DFT results

At the r2SCAN meta-GGA level, Ga on Si's site next to interstitial H in zinc-blende SiGe [F-43m] (an ordered alloy, in its lowest form at each charge) (remark: the pair may not be bound; one charge would lose its carrier to a band; not checked against measurements) shows a (−2/0) level relative to the valence band maximum of 0.83 eV, a linear pressure coefficient of ε(0/-2) − E_VBM of -22 meV/GPa and a pressure coefficient of E_C − ε(0/-2) of 4 meV/GPa.

At the PBE0-D3(BJ)//ωB97X-D3(BJ) level, the gas-phase electron-impact dissociative ionization e + Si2H6 → SiH3⁺ + SiH3 + 2e (remark: not checked against measurements) shows an E_th (thermochemical, 0 K) of 11.38 eV.

At the r2SCAN+rVV10 level, Ag lattice-matched in-plane to an Pd(110) substrate (remark: this method missed its lab check on wetting; the program warned about an electronic state; the slab's magnetism may be an artefact) shows a formation energy per atom of monolayer 1 relative to the unstrained bulk metal (negative = wetting) of -0.50 eV, a per-atom energy of added monolayer 2 with the unstrained bulk metal as zero of -0.05 eV, a per-atom energy of added monolayer 3 with the unstrained bulk metal as zero of -0.01 eV, an excess surface energy of the monolayer-covered substrate over the bare substrate, bulk-metal reference of -0.75 J/m² and a monolayer binding energy per adatom, relative to atoms in vacuum, for the first ML (> 0 if bound) of 3.68 eV.

According to r2SCAN meta-GGA, an O atom (bonded to 4 In; to 3 In without the defect; 2.70 Å from the defect) at interstitial H (charge -1; as H on metal; nearest metals In at 1.8 Å, In at 2.7 Å, In at 2.7 Å, In at 3.1 Å and In at 3.1 Å) in amorphous In-Ga-Zn oxide (In:Ga:Zn = 10:1:1) (remark: not checked against measurements; a learned potential made the glass; usually not the lowest form at this charge; without the cell's charged background, about 0.2 eV higher per unit of positive charge; with the core hole its sign may differ) has an initial-state O 1s core-level binding energy shift relative to the O average in the defect-free film of -0.06 eV and a defect-induced initial-state shift in the O 1s binding energy of the same atom of 0.03 eV.

According to PBEsol on rescaled r2SCAN geometries (VASP), Al_In at the (111) intrinsic stacking fault in InP [F-43m] (q = 0) (remark: not checked against measurements) has an E_seg at the site nearest the fault plane, negative for binding of 0.009 eV and an E_seg at the most stable site near the fault, negative for binding of -0.005 eV.

At the r2SCAN+rVV10 level, the reaction Si-H + H2O → Si-OH + H2 of one molecule with one Si-H bond in Si52N56H16 model of Si-rich a-SiN:H with 13% hydrogen content (at one 1.49 Å bond picked as typical, with the attacked Si bonded to 1 H, 1 N and 2 Si, and the leaving H to 1 Si) (remark: barely checked against measurements; the glass is a bond-switching model; probably about 0.2 eV too low, to judge by coupled cluster on molecules) shows a transition state energy E_TS (referenced to the free gas and pristine glass) of 1.53 eV and an activation barrier ΔE‡ referenced to the molecule's most stable precursor state at the bond of 2.26 eV.

According to RPBE, S substituting for Sc at the coincidence interface of Al3Sc(111) with Si-terminated 3C-SiC(111) (solute coverage 1 atom per 1.16 nm², 4:13 coincidence cell, 13.9° rotation, SiC strained 4.1% and 4.1%) (remark: the same calculation in r2SCAN missed its lab check; an idealized interface, with no sites tried inside the SiC; the conductor would break within itself first) has a Δ(2γ_int) per solute atom in the Rice-Wang model, solute on the Al3Sc fracture surface (negative = embrittling) of 0.20 eV.

According to DFT-LDA, a parallel bilayer of GaS in AbbA BccB stacking (sites lettered from the bottom, anions in capitals, in an applied vertical field D/ε0, positive upward, atoms held fixed) (remark: not checked against measurements) has a frozen-ion polarizability normal to the layers per area divided by the vacuum permittivity ε_0 (slope of potential jump vs. field) of 12.62 Å.

According to PBE0-D3(BJ)//ωB97X-D3(BJ), the gas-phase dissociative electron attachment e⁻ + AsHBr → AsH + Br⁻ (remark: not checked against measurements) has an E_th (thermochemical, 0 K) of -0.57 eV.

At the r2SCAN meta-GGA level, LiTaO3 [R3c] (LiNbO3-type phase, compressed in the [10-10] direction under uniaxial stress conditions) shows a stored elastic energy at 12% strain in compression of 121.2 meV atom⁻¹, a stored elastic energy at 14% strain in compression of 168.6 meV atom⁻¹ and a stored elastic energy at 16% strain in compression of 225.2 meV atom⁻¹.

At the HSE06 on r2SCAN geometries level, an O atom (bonded to 2 In, 1 Ga and 1 Zn at 1.85 to 2.39 Å) in amorphous InGaZnO4 of low density (5.53 g/cm³) (defect-free, quenched sample 4) (remark: such values missed their lab check; a learned potential made the glass) shows an electric quadrupole coupling constant C_Q of the O-17 nucleus of -3.45 MHz.

At the ωB97X-D3(BJ) level, gaseous GaH2⁺ (singlet, cation of: gallium dihydride) shows a Ga partial atomic charge (Hirshfeld) of 0.98 e and a Hirshfeld partial charge on each hydrogen atom of 0.01 e.

At the r2SCAN with HSE06 band edges level, the Ti_i defect in trigonal YOF (atoms exchanged with reservoirs of the pure elements) (remark: a lower state may be missing; not checked against measurements) shows a defect formation energy with E_F halfway between the VBM and CBM of 1.04 eV and a most stable charge state with the Fermi level at midgap of 2 e.

According to DFT-LDA, tetragonal ZrO2 (P42/nmc) with cation sites 6.25% occupied by Ge and O sites 1.56% vacant, uncompensated (σ = 0, single SQS configuration, Zr30Ge2O63) (remark: the same calculation in r2SCAN+rVV10 missed its lab check) has a mean static k value at fixed strain of 36.3, a smallest principal value of ε_r^S (static) of 22.5, an intermediate principal component of the static permittivity tensor (clamped) of 42.5 and a largest principal static ε_r at constant strain of 43.7.

According to HSE06 on r2SCAN geometries, Si3N4 [P63/m] (β-Si3N4-type phase, tensile loading in the [10-11] direction, all other stresses zero) (remark: the same calculation in r2SCAN missed its lab check) has an ideal tensile strength (ITS) estimate at the critical strain from r2SCAN of 66.3 GPa.

At the r2SCAN+rVV10 level, TiBr4 adsorbate on a bare silicon (100) substrate, p(2×2) buckled-dimer surface (molecular adsorption, coverage 0.85 nm⁻²) (remark: partly dissociated, with a bond stretched by over 18%; the gap nearly closes, so it's sensitive to the cell and method; at best metastable, as a reacted form is lower in r2SCAN+rVV10; some Bader basins are ill defined) shows a net atoms-in-molecules (Bader) charge on the adsorbate of -0.97 e.